First-principles data

With r²SCANh, we obtain for tetragonal NaAuTe (space group P4/nmm) a theoretical band gap of 0.55 eV.
Calculations on RuAg (space group Cmmm) (on the lattice of CoAg) with GGA-PBEsol yield a theoretical band gap of 0.00 eV.
With PBEsol0, we obtain for zinc-blende ZnSe (space group F-43m) (-0.5% biaxial strain in the (001) plane) a theoretical band gap of 2.52 eV. In the lab, unstrained ZnSe (zincblende, F-43m) shows a band gap of 2.7 eV (298 K).
With GGA-PBEsol, we obtain for trigonal PtCoNiSi6 (space group P3m1) a theoretical band gap of 0.00 eV.